Al7Nb6 (space group R-3m, No. 166), cobalt on the aluminum site (6-fold site), 1-in-28 replacement | DFT-HSE06 | substitution energy E_sub -0.44 eV
In9Rh2(001) surface (space group P21/c, No. 14), 14.5 Å thick | DFT-HSE06 | work function Φ 4.12 eV